First-principles data

formula, functional, remark, result
(410) symmetric tilt boundary between bcc Ta grains with a Σ17 misorientation about [001], DFT (PBEsol), the same calculation in r2SCAN missed its lab check, grain boundary energy per unit area 1.487 J/m²
asymmetric 50.1° grain boundary (2 -3 0)/(-2 8 -7) (Σ39) in bcc Mo, RPBE, not checked against measurements, grain boundary energy per unit area 1.95 J/m²
Σ73 (830)[001] symmetric tilt grain boundary in fcc Al, RPBE, the same calculation in r2SCAN missed its lab check, grain boundary energy per unit area 0.511 J/m²
Σ33(441)[1-10] symmetric tilt GB in fcc Ir, RPBE, the same calculation in r2SCAN missed its lab check, grain boundary energy per unit area 1.529 J/m²
the Σ57 (445)[1-10] symmetric tilt grain boundary in CsCl-type IrAl, DFT (r2SCAN), not checked against measurements, grain boundary energy per unit area 1.676 J/m²; excess volume normalized by grain boundary area 0.50 angstrom
Σ37 (43-70)[0001] symmetric tilt grain boundary in hcp Ru, DFT (PBEsol), the same calculation in r2SCAN missed its lab check; may depend on the cell's size, grain boundary energy per unit area 1.461 J/m²
asymmetric 43.1° grain boundary (3 -15 5)/(13 -9 3) (Σ37) in fcc Rh, DFT (PBEsol), not checked against measurements, grain boundary energy per unit area 1.79 J/m²
the Σ3 (11 11 -4)/(1 1 16)[1-10] asymmetric tilt grain boundary in bcc W, RPBE, the same calculation in r2SCAN missed its lab check, grain boundary energy per unit area 1.674 J/m²
the Σ3 (77-5)/(-1 -1 11)[1-10] asymmetric tilt grain boundary in fcc Au, DFT (PBEsol), the same calculation in r2SCAN missed its lab check, grain boundary energy per unit area 0.388 J/m²
the Σ37 (610)[001] symmetric tilt grain boundary in fcc Cu, DFT (r2SCAN), this method missed its lab check, grain boundary energy per unit area 0.888 J/m²; excess volume normalized by grain boundary area 0.18 angstrom
Σ19 (331) twin boundary in B20 CoSi, DFT (r2SCAN), not checked against measurements; r2SCAN probably overstates its magnetism; the boundary was relaxed in a higher electronic state, grain boundary energy per unit area 1.601 J/m²; excess volume normalized by grain boundary area 0.33 angstrom
asymmetric 21.8° grain boundary (1 -5 3)/(1 -17 5) (Σ21) in CsCl-type NiAl, DFT (PBEsol), not checked against measurements; may depend on the cell's size, grain boundary energy per unit area 1.27 J/m²
the Σ59 (553)[1-10] symmetric tilt grain boundary in fluorite CoSi2, DFT (PBEsol), not checked against measurements; may include another fault beside the boundary; a lower structure may exist; may depend on the cell's size, grain boundary energy per unit area 1.154 J/m²
m-HfO2 (-211) twin boundary, hybrid DFT (HSE06), not checked against measurements, grain boundary energy per unit area 1.436 J/m²
Σ3 (112)[1-10] symmetric tilt grain boundary in bcc Nb, RPBE, the same calculation in r2SCAN missed its lab check; sensitive to the k-points, grain boundary energy per unit area 0.237 J/m²
(211) twin boundary in β-tin, DFT (r2SCAN), this method missed its lab check; r2SCAN puts another bulk phase lower; a lower structure may exist; may depend on the cell's size; sensitive to the k-points, grain boundary energy per unit area 0.123 J/m²; excess volume normalized by grain boundary area 0.11 angstrom
Σ99 (771)[1-10] STGB in FCC silver, RPBE, the same calculation in r2SCAN missed its lab check; a lower structure may exist; may depend on the cell's size, grain boundary energy per unit area 0.286 J/m²
(11-27)[1-100] symmetric tilt grain boundary in hcp Zr, DFT (PBEsol), the same calculation in r2SCAN missed its lab check; may depend on the cell's size; the boundary is a wide layer, grain boundary energy per unit area 0.663 J/m²
Σ65 (810)[001] symmetric tilt grain boundary in diamond-cubic Si, hybrid DFT (HSE06), not checked against measurements, grain boundary energy per unit area 0.713 J/m²
(31-41) TB in AlB2-type TiB2, DFT (PBEsol), not checked against measurements, grain boundary energy per unit area 3.656 J/m²
Σ3 (44-5)/(-2-27)[1-10] asymmetric tilt grain boundary in CsCl-type RuAl, RPBE, not checked against measurements, grain boundary energy per unit area 0.831 J/m²
Σ3 (22-1)/(001)[1-10] asymmetric tilt grain boundary in fluorite NiSi2, DFT (PBEsol), not checked against measurements, grain boundary energy per unit area 0.620 J/m²
(10-13) twin interface in WC with the WC-type structure, DFT (PBEsol), not checked against measurements, grain boundary energy per unit area 2.776 J/m²
the Σ19 (331)[1-10] symmetric tilt grain boundary in diamond-cubic C, hybrid DFT (HSE06), not checked against measurements, grain boundary energy per unit area 1.863 J/m²